DFT results

| formula | symmetry | system | functional | computed bandgap energy [eV] |
|---|---|---|---|---|
| ThAsS | P4/nmm, No. 129 | - | DFT-HSE06 | 0.00 |
| NaGeSb | P63mc, No. 186 | (10-10) slab, 7.0 Å thin film | DFT-HSE06 | 0.73 |
| MoP | - | (110) film, about 8 Å thick | HSE12 | 0.00 |
| Zn3MgSSe3 | P3m1, No. 156 | (11-20) slab, 7.9 Å thin film | DFT-PBEsol | 2.38 |